DFT results

formula  space group  functional  result
PuRu2  P63/mmc  PBEsol  electronic density of states near the Fermi level (within about 0.4 eV) 2.234 states/eV per atom; spin polarization near the Fermi level 56.86 %; largest single-site spin moment (m_max) 4.725 μB
HfRhP  No. 62  LDA  electronic density of states near the Fermi level (within about 0.4 eV) 0.232 states/eV per atom
RuInO4  No. 14  vdW-DF-cx  electronic density of states near the Fermi level (within about 0.4 eV) 0.638 states/eV per atom; spin polarization near the Fermi level -3.97 %; largest single-site spin moment (m_max) 0.631 μB
WTiMo2Te8  No. 44  LDA  electronic density of states near the Fermi level (within about 0.4 eV) 0.459 states/eV per atom